DFT results

bare Ta(110) surface, ordered monolayer of the thiol C11H24S (R-SH → RS* + ½ H2, R = undecyl), 3.72 molecules/nm², 2 per cell by rev-vdW-DF2 (remark: this kind of calculation missed its lab check; such changes were mostly too negative) -> change in work function on coating -2.08 eV
bare Al(111) surface, ordered monolayer of the carboxylic acid C7H6O2 (R-COOH → RCOO* + ½ H2, R = phenyl), 3.63 molecules/nm², 1 per cell by rev-vdW-DF2 (remark: this kind of calculation missed its lab check; such changes were mostly too negative; a thicker slab binds a little more weakly) -> change in work function on coating -1.61 eV
clean (110) facet of NiAl, ordered monolayer of the thiol C6H6S (R-SH → RS* + ½ H2, R = phenyl), 4.33 molecules/nm², 2 per cell by BEEF-vdW on rev-vdW-DF2 geometries (remark: this kind of calculation missed its lab check; such changes were mostly too negative) -> change in work function on coating -1.46 eV
bare Au(111), ordered monolayer of the carboxylic acid C7H5F9O2 (R-COOH → RCOO* + ½ H2, R = 1H,1H,2H,2H-perfluorohexyl), 2.75 molecules per nm², 1 per cell by optB88-vdW on rev-vdW-DF2 geometries (remark: this kind of calculation missed its lab check; such changes were mostly too negative; noisy by about 0.05 eV; without the herringbone reconstruction) -> change in work function on coating 0.11 eV
bare Ir(111) surface, ordered monolayer of the phosphonic acid C2H7O3P (R-PO(OH)2 → RPO3H* + ½ H2, R = ethyl), 3.93 molecules/nm², 1 per cell by r2SCAN+rVV10 on rev-vdW-DF2 geometries (remark: this kind of calculation missed its lab check; such changes were mostly too negative) -> change in work function on coating -2.02 eV
clean (10-10) facet of AlN, ordered monolayer of the amine C10H6F17N (R-NH2 → RNH2*, R = 1H,1H,2H,2H-perfluorodecyl), 2.59 molecules/nm², 2 per cell by r2SCAN+rVV10 on rev-vdW-DF2 geometries (remark: this kind of calculation missed its lab check; such changes were mostly too negative; protons moved, so the layer isn't quite the equation's product) -> change in work function on coating (the step in the vacuum level, with no band bending) -0.52 eV
HfO2(001) (monoclinic), hydroxylated, 7.6 bridging OH·nm⁻², ordered monolayer of the silanetriol C10H7F17O3Si (O-H* + R-Si(OH)3 → O-Si(OH)2R* + H2O, R = 1H,1H,2H,2H-perfluorodecyl), 3.79 molecules/nm², 1 per cell by r2SCAN+rVV10 on rev-vdW-DF2 geometries (remark: this kind of calculation missed its lab check; such changes were mostly too negative; the silanes aren't cross-linked) -> change in work function on coating (the step in the vacuum level, with no band bending) 1.30 eV
clean (100) facet of TiN, ordered monolayer of the carboxylic acid C13H23F3O2 (R-COOH → RCOO* + ½ H2, R = 12,12,12-trifluorododecyl), 4.48 molecules/nm², 2 per cell by rev-vdW-DF2 (remark: this kind of calculation missed its lab check; such changes were mostly too negative) -> change in work function on coating 1.57 eV
bare Ni(111), ordered monolayer of the alkyne C12H5F17 (R-C≡CH → RCC* + ½ H2, R = 1H,1H,2H,2H-perfluorodecyl), 2.75 molecules per nm², 1 per cell by BEEF-vdW on rev-vdW-DF2 geometries (remark: this kind of calculation missed its lab check; such changes were mostly too negative) -> change in work function on coating 0.31 eV
rutile SnO2, clean (110) surface, ordered monolayer of the sulfonic acid C4H10O3S (R-SO3H → RSO3* + H*, R = butyl, H* on a surface anion), 2.33 molecules/nm², 1 per cell by BEEF-vdW on rev-vdW-DF2 geometries (remark: this kind of calculation missed its lab check; sensitive to the slab's thickness; such changes were mostly too negative) -> change in work function on coating (the step in the vacuum level, with no band bending) -1.91 eV
bare rutile GeO2(110), ordered monolayer of the phosphonic acid C8H19O3P (R-PO(OH)2 → RPO3H* + H*, R = octyl, H* on a surface anion), 3.74 molecules per nm², 2 per cell by rev-vdW-DF2 (remark: this kind of calculation missed its lab check; sensitive to the slab's thickness; such changes were mostly too negative; a proton has passed between the heads, so the equation gives their average form) -> change in work function on coating (the step in the vacuum level, with no band bending) -2.33 eV
bare CoSi2(111), ending in a Si-Co-Si trilayer, ordered monolayer of the amine C6H7N (R-NH2 → RNH2*, R = phenyl), 3.28 molecules/nm², 2 per cell by r2SCAN+rVV10 on rev-vdW-DF2 geometries (remark: this kind of calculation missed its lab check; such changes were mostly too negative; not every molecule is bonded to the surface) -> change in work function on coating -1.70 eV
bare Pt(111) surface, ordered monolayer of the alkyne C6H10 (R-C≡CH → RCC* + ½ H2, R = butyl), 5 molecules/nm², 1 per cell by BEEF-vdW on rev-vdW-DF2 geometries (remark: this kind of calculation missed its lab check; such changes were mostly too negative) -> change in work function on coating -2.16 eV
bare Rh(111) surface, ordered monolayer of the phosphonic acid C11H23O3P (R-PO(OH)2 → RPO3H* + ½ H2, R = undec-10-enyl), 4.6 molecules/nm², 2 per cell by rev-vdW-DF2 (remark: this kind of calculation missed its lab check; such changes were mostly too negative) -> change in work function on coating -1.54 eV
bare GaN(10-10), ordered monolayer of the thiol C4H10S (R-SH → RS* + H*, R = butyl, H* on a surface anion), 4.06 molecules per nm², 2 per cell by optB88-vdW on rev-vdW-DF2 geometries (remark: this kind of calculation missed its lab check; such changes were mostly too negative) -> change in work function on coating (the step in the vacuum level, with no band bending) -0.86 eV
unpassivated (0001) face of hexagonal La2O3, ordered monolayer of the thiol C6H6S (R-SH → RS* + H*, R = phenyl, H* on a surface anion), 3.74 molecules/nm², 2 per cell by optB88-vdW on rev-vdW-DF2 geometries (remark: this kind of calculation missed its lab check; such changes were mostly too negative; includes a rearrangement of the surface) -> change in work function on coating (the step in the vacuum level, with no band bending) 0.16 eV
clean (100) facet of ZrN, ordered monolayer of the phosphonic acid C12H27O3P (R-PO(OH)2 → RPO3H* + ½ H2, R = dodecyl), 3.18 molecules/nm², 1 per cell by rev-vdW-DF2 (remark: this kind of calculation missed its lab check; such changes were mostly too negative) -> change in work function on coating 0.17 eV
pristine (1-102) face of the α polymorph of Al2O3, ordered monolayer of the carboxylic acid C11H5F17O2 (R-COOH → RCOO* + H*, R = 1H,1H,2H,2H-perfluorodecyl, H* on a surface anion), 2.74 molecules/nm², 2 per cell by r2SCAN+rVV10 on rev-vdW-DF2 geometries (remark: this kind of calculation missed its lab check; such changes were mostly too negative) -> change in work function on coating (the step in the vacuum level, with no band bending) -0.32 eV
unpassivated (10-10) face of wurtzite ZnO, ordered monolayer of the carboxylic acid C7HF5O2 (R-COOH → RCOO* + H*, R = pentafluorophenyl, H* on a surface anion), 3.98 molecules/nm², 2 per cell by rev-vdW-DF2 (remark: this kind of calculation missed its lab check; such changes were mostly too negative) -> change in work function on coating (the step in the vacuum level, with no band bending) 0.74 eV
bare Ag(111), ordered monolayer of the sulfonic acid C6H6O3S (R-SO3H → RSO3* + ½ H2, R = phenyl), 3.47 molecules per nm², 1 per cell by optB88-vdW on rev-vdW-DF2 geometries (remark: this kind of calculation missed its lab check; such changes were mostly too negative; noisy by about 0.05 eV) -> change in work function on coating -1.10 eV
bare MgO(100), ordered monolayer of the alcohol C8H18O (R-OH → RO* + H*, R = octyl, H* on a surface anion), 3.79 molecules per nm², 1 per cell by rev-vdW-DF2 (remark: this kind of calculation missed its lab check; such changes were mostly too negative; protons moved, so the layer isn't quite the equation's product) -> change in work function on coating (the step in the vacuum level, with no band bending) -0.49 eV
clean (110) facet of RuAl, ordered monolayer of the alkyne C14H26 (R-C≡CH → RCC* + ½ H2, R = dodecyl), 5.32 molecules/nm², 2 per cell by r2SCAN+rVV10 on rev-vdW-DF2 geometries (remark: this kind of calculation missed its lab check; r2SCAN+rVV10's magnetism here may be an artefact; such changes were mostly too negative) -> change in work function on coating -1.30 eV
Si(111), with one OH on each top Si atom, ordered monolayer of the aminosilane C10H17NSi (O-H* + R-SiMe2(NMe2) → O-SiMe2R* + HNMe2, R = phenyl), 3.13 molecules/nm², 2 per cell by optB88-vdW on rev-vdW-DF2 geometries (remark: this kind of calculation missed its lab check; such changes were mostly too negative; includes a rearrangement of the surface) -> change in work function on coating (the step in the vacuum level, with no band bending) -0.30 eV
rutile TiO2, clean (110) surface, ordered monolayer of the carboxylic acid C13H26O2 (R-COOH → RCOO* + H*, R = dodecyl, H* on a surface anion), 3.49 molecules/nm², 2 per cell by BEEF-vdW on rev-vdW-DF2 geometries (remark: this kind of calculation missed its lab check; sensitive to the slab's thickness; such changes were mostly too negative) -> change in work function on coating (the step in the vacuum level, with no band bending) -1.19 eV
bare Co(0001) surface, ordered monolayer of the carboxylic acid C11H5F17O2 (R-COOH → RCOO* + ½ H2, R = 1H,1H,2H,2H-perfluorodecyl), 3.17 molecules/nm², 1 per cell by rev-vdW-DF2 (remark: this kind of calculation missed its lab check; such changes were mostly too negative) -> change in work function on coating 0.48 eV
clean (110) facet of RuO2, ordered monolayer of the thiol C8H18S (R-SH → RS* + H*, R = octyl, H* on a surface anion), 3.4 molecules/nm², 2 per cell by rev-vdW-DF2 (remark: this kind of calculation missed its lab check; r2SCAN+rVV10's magnetism here may be an artefact; such changes were mostly too negative; without spin, though the layer may be magnetic) -> change in work function on coating -0.85 eV
bare Pd(111), ordered monolayer of the phosphonic acid C8H19O3P (R-PO(OH)2 → RPO3H* + ½ H2, R = octyl), 3.81 molecules per nm², 1 per cell by rev-vdW-DF2 (remark: this kind of calculation missed its lab check; r2SCAN+rVV10's magnetism here may be an artefact; such changes were mostly too negative; without spin, though the layer may be magnetic) -> change in work function on coating -1.20 eV
(111)-oriented germanium passivated with one hydrogen atom on each topmost atom, ordered monolayer of the alkyne C12H5F17 (Ge-H* + R-C≡CH → Ge-CH=CHR*, R = 1H,1H,2H,2H-perfluorodecyl), 3.61 molecules/nm², 2 per cell by optB88-vdW on rev-vdW-DF2 geometries (remark: this kind of calculation missed its lab check; such changes were mostly too negative) -> change in work function on coating (the step in the vacuum level, with no band bending) 0.78 eV